Relaxed structures from a DFT study of the aqueous cleavage of the Si-O bond of Si(CH3)2-O in the ring Si(CH3)2O(SiH2O)3 (a cluster model of a low-k organosilicate) by water; 3 further explicit waters

They can include metastable forms and fragments. Learned potentials proposed many of the starting structures.

The reactants' complex (2 C, 20 H, 8 O and 4 Si atoms, singlet), relaxed in B3LYP-D4 in a continuum of water:
34
pbc="F F F"
C -1.377 3.061 -0.356
Si -0.281 1.847 0.507
C 0.544 2.469 2.033
O -1.173 0.498 0.911
Si -2.421 -0.379 0.298
O -2.098 -0.785 -1.256
Si -1.101 -1.364 -2.414
O 0.382 -0.659 -2.274
Si 1.096 0.818 -2.089
O 0.9 1.326 -0.544
O 0.463 -1.3 2.56
O 2.114 -2.567 -0.731
O 2.686 -0.551 1.092
O 0.151 -3.524 0.947
H -2.194 3.383 0.31
H -1.826 2.622 -1.262
H -0.805 3.954 -0.656
H 1.183 3.335 1.797
H -0.209 2.787 2.773
H 1.172 1.688 2.489
H -3.656 0.427 0.297
H -2.548 -1.597 1.121
H -1.687 -1.024 -3.724
H -0.905 -2.815 -2.239
H 0.467 1.777 -3.02
H 2.538 0.643 -2.331
H 0.285 -2.125 2.046
H -0.15 -0.647 2.174
H 2.412 -1.865 -0.102
H 1.636 -2.074 -1.42
H 2.341 0.226 0.619
H 1.945 -0.801 1.698
H -0.698 -3.539 0.478
H 0.816 -3.244 0.269

The products' complex (2 C, 20 H, 8 O and 4 Si atoms, singlet), relaxed in B3LYP-D4 in a continuum of water:
34
pbc="F F F"
C -2.391 -1.165 0.686
Si -1.549 0.483 0.747
C -2.62 1.878 1.324
O -0.99 0.875 -0.764
Si -0.638 0.45 -2.292
O 0.426 -0.814 -2.318
Si 0.495 -2.458 -2.263
O 0.641 -2.953 -0.713
Si 1.406 -2.878 0.74
O 1.744 -1.323 1.149
O -0.233 0.322 1.75
O 2.813 0.293 -0.881
O 1.132 2.549 2.226
O 2.055 2.865 -0.31
H -3.253 -1.127 0
H -1.709 -1.953 0.33
H -2.758 -1.454 1.684
H -3.011 1.678 2.335
H -3.476 2.018 0.644
H -2.049 2.82 1.356
H -1.868 0.033 -3
H 0.029 1.588 -2.95
H 1.684 -2.873 -3.033
H -0.757 -3.02 -2.805
H 2.703 -3.576 0.643
H 0.501 -3.501 1.728
H 0.988 -0.72 1.413
H 0.256 1.165 1.985
H 2.52 -0.248 -0.114
H 2.24 -0.015 -1.604
H 1.461 2.744 1.309
H 0.563 3.299 2.46
H 2.321 1.94 -0.551
H 1.323 3.077 -0.909

An intermediate (2 C, 20 H, 8 O and 4 Si atoms, singlet), relaxed in B3LYP-D4 in a continuum of water:
34
pbc="F F F"
C -1.473 2.89 0.543
Si -0.279 1.443 0.411
C 0.985 0.984 1.733
O -1.507 0.264 1.13
Si -1.562 -1.199 1.776
O -1.033 -2.369 0.69
Si -1.634 -2.882 -0.758
O -1.934 -1.59 -1.716
Si -1.66 0.015 -1.95
O -0.372 0.529 -1.079
O 1.901 -0.723 -1.44
O 1.007 2.491 -0.399
O 1.786 -2.47 0.449
O 3.261 1.306 -0.89
H -1.587 3.386 -0.436
H -1.048 3.646 1.226
H -2.47 2.612 0.913
H 1.848 1.663 1.763
H 0.516 0.969 2.729
H 1.368 -0.034 1.548
H -0.688 -1.379 2.958
H -2.963 -1.548 2.119
H -2.906 -3.603 -0.548
H -0.607 -3.743 -1.376
H -1.337 0.177 -3.383
H -2.876 0.77 -1.591
H 1.001 -0.265 -1.367
H 2.585 0.04 -1.199
H 0.706 2.86 -1.242
H 0.824 -2.523 0.637
H 2.044 -3.365 0.179
H 1.913 -1.436 -0.703
H 3.769 1.244 -0.066
H 2.421 1.841 -0.662

A reactant or product on its own (2 C, 14 H, 5 O and 4 Si atoms, singlet), relaxed in B3LYP-D4 in a continuum of water:
25
pbc="F F F"
C 0.663 3.229 1.061
Si 0.291 1.457 0.69
C -1.154 0.753 1.601
O 1.605 0.494 1.09
O 0.032 1.307 -0.936
Si 0.308 0.527 -2.34
O -0.606 -0.833 -2.429
Si -1.648 -1.836 -1.66
O -0.973 -2.417 -0.289
Si 0.34 -3.015 0.498
O 1.665 -2.085 0.245
H 1.557 3.567 0.513
H 0.839 3.374 2.139
H -0.184 3.868 0.762
H -1.301 -0.311 1.36
H -1.01 0.846 2.689
H -2.075 1.294 1.327
H 2.493 0.849 0.927
H 1.729 0.134 -2.433
H -0.086 1.415 -3.451
H -2.865 -1.095 -1.274
H -1.947 -2.95 -2.582
H 0.672 -4.353 -0.034
H -0.025 -3.061 1.93
H 1.678 -1.158 0.593
